Computed values

1. CaPbF4 in P4/mmm: DFT-LDA lowest zone-centre optic mode frequency (negative when imaginary) 108.0 cm⁻¹
2. scandium aluminate in R3c, no. 161, at 6 GPa: GGA-PBEsol lowest zone-centre optic mode frequency (negative when imaginary) 241.9 cm⁻¹
3. Co1 Ni2 Pt1 Si2 in P3m1, no. 156: PET-OMat-S (machine-learned potential) lowest zone-centre optic mode frequency (negative when imaginary) 112.4 cm⁻¹
4. cassiterite (stannic oxide), +2.4% shear strain between [100] and [001]: PET-MAD-S 1.6 (machine-learned potential) lowest zone-centre optic mode frequency (negative when imaginary) 115.5 cm⁻¹
5. Co2 Cu1 Ga1 O4 in C2/m, no. 12: PET-MAD-S 1.6 (machine-learned potential) lowest zone-centre optic mode frequency (negative when imaginary) -51.47 cm⁻¹
6. F1 P1 Sn2 in Pmn2_1, no. 31: optB88-vdW (remark: doubtful) lowest zone-centre optic mode frequency (negative when imaginary) 17.60 cm⁻¹
7. ordered Cd0.5Zn0.5O in P3m1, no. 156, -1% biaxial strain in the (0001) plane: PET-OMat-S (machine-learned potential) lowest zone-centre optic mode frequency (negative when imaginary) 69.31 cm⁻¹
8. Ag2Ge2O3 in R-3m, at 4.5 GPa: PET-OMAD-S (machine-learned potential) lowest zone-centre optic mode frequency (negative when imaginary) -150.0 cm⁻¹
9. lead selenate in C2/c, no. 15: SevenNet-l3i5 (machine-learned potential) lowest zone-centre optic mode frequency (negative when imaginary) -77.82 cm⁻¹
10. Y1 Zr1 in P-6m2, no. 187: GGA-PBE lowest zone-centre optic mode frequency (negative when imaginary) 84.22 cm⁻¹
11. Hg1 In1 O4 Sn1 in Pmc2_1, no. 26: MACE-MPA-0 (machine-learned potential) lowest zone-centre optic mode frequency (negative when imaginary) -44.23 cm⁻¹
12. Co1 Re1 Ta1 in P3m1, no. 156: MACE-MPA-0 (machine-learned potential) lowest zone-centre optic mode frequency (negative when imaginary) 51.24 cm⁻¹
13. Lu2Pb2O7 in C2/m: SevenNet-l3i5 (machine-learned potential) lowest zone-centre optic mode frequency (negative when imaginary) -122.6 cm⁻¹
14. α-alane (aluminium hydride), at 3 GPa: GGA-PBE lowest zone-centre optic mode frequency (negative when imaginary) 300.7 cm⁻¹
15. YScAuGa in F-43m: PET-OMat-S (machine-learned potential) lowest zone-centre optic mode frequency (negative when imaginary) 38.04 cm⁻¹
16. Cl6 Cs1 Pt1 Rb1 in F-43m, no. 216: GGA-PBEsol lowest zone-centre optic mode frequency (negative when imaginary) 49.51 cm⁻¹